DD-PBE0 on HSE06 geometries predicts that the complex formed by a Si dopant on a Hf site and a W dopant on a Hf site in monoclinic HfO₂ (space group P2₁/c) (charge +1, spin 1/2, about C1 symmetry) has a total net spin on hafnium atoms of 0.04 electrons, a total net spin on oxygen atoms of 0.22 electrons, a total net spin on silicon atoms of 0.00 electrons and a total net spin on tungsten atoms of 0.75 electrons.